First-principles data

We ran hybrid DFT (HSE06) on a silver atom occupying a lead lattice site in rhombohedral lead hafnium oxide (PbHfO<sub>3</sub>) (space group R3c) (1 in 6) and found that its ΔE<sub>sub</sub> is 3.24 eV.
When an arsenic atom occupying a phosphorus lattice site in orthorhombic HfP<sub>2</sub>S<sub>6</sub> (space group Fdd2) (1 in 8) is calculated with DFT (r2SCAN), the ΔE<sub>sub</sub> is 1.06 eV.
We ran MACE-MPA-0 (machine-learned potential) on a carbon atom occupying an arsenic lattice site (site 2 of 3) in rhombohedral InGa<sub>6</sub>As<sub>7</sub> (space group R3) (1 in 14) and found that its ΔE<sub>sub</sub> is 2.35 eV.
When a platinum atom occupying a germanium lattice site in orthorhombic copper metagermanate (space group Pmma) (1 in 8) is calculated with mBEEF (remark: not the ground state; doubtful: it includes the strain energy of another functional's geometry), the ΔE<sub>sub</sub> is 7.80 eV.
When Ba substituting for K in K2Sc2As2O (space group I4/mmm) (1 in 10) is calculated with DFT (r2SCAN), the ΔE<sub>sub</sub> is -1.20 eV.
We ran DFT (r2SCAN) on a sodium atom occupying a zirconium lattice site in tetragonal ZrTiSn (space group P4/nmm) (1 in 8) and found that its ΔE<sub>sub</sub> is 1.89 eV.
We ran rVV10 on a chlorine atom occupying a sulfur lattice site (site 1 of 3) in monoclinic TaMoS<sub>3</sub>Se (space group Cm) (1 in 18) and found that its ΔE<sub>sub</sub> is -0.43 eV.
We ran DFT (LDA) on O substituting for S (4-fold site) in Mo3S4 (space group R-3) (1 in 16) (remark: doubtful: it includes the strain energy of another functional's geometry) and found that its ΔE<sub>sub</sub> is -0.77 eV.
When a cadmium atom occupying a gallium lattice site in tetragonal Y<sub>2</sub>Rh<sub>3</sub>GaGe<sub>4</sub> (space group P-4m2) (1 in 4) is calculated with DFT-PBEsol, the ΔE<sub>sub</sub> is 0.48 eV.
We ran r2SCAN+D4 on Au substituting for Hg in HgZn3O4 (space group Pmn21) (1 in 4) (remark: doubtful: it includes the strain energy of another functional's geometry) and found that its ΔE<sub>sub</sub> is 2.02 eV.
When an iridium atom occupying an indium lattice site in CuAu-ordered copper indium disulfide (space group P-4m2) (1 in 8) is calculated with DFT-PBEsol (remark: doubtful), the ΔE<sub>sub</sub> is 2.55 eV.
We ran DFT-PBEsol on a manganese atom occupying a zirconium lattice site (next to 4 Mo and 9 Zr) in tetragonal Zr<sub>5</sub>Mo (space group P4/mmm) (1 in 20) and found that its ΔE<sub>sub</sub> is 0.51 eV.
We ran hybrid DFT (HSE06) on a nitrogen atom occupying a sulfur lattice site in orthorhombic ordered RbCuS<sub>0.5</sub>Te<sub>0.5</sub> (space group Amm2) (1 in 6) and found that its ΔE<sub>sub</sub> is 4.21 eV.
When a strontium atom occupying a tantalum lattice site in β-tantalum heminitride (1 in 18) is calculated with rMS-RPBEl (remark: doubtful: it includes the strain energy of another functional's geometry), the ΔE<sub>sub</sub> is 3.81 eV.
When As substituting for W in BaWO4 (space group C2/c) (1 in 4) is calculated with MS0 (remark: doubtful: it includes the strain energy of another functional's geometry), the ΔE<sub>sub</sub> is 5.32 eV.
When a carbon atom occupying a phosphorus lattice site in monoclinic Cs<sub>2</sub>PtP<sub>2</sub> (space group C2/c) (1 in 12) is calculated with AM05 (remark: doubtful: it includes the strain energy of another functional's geometry), the ΔE<sub>sub</sub> is 3.39 eV.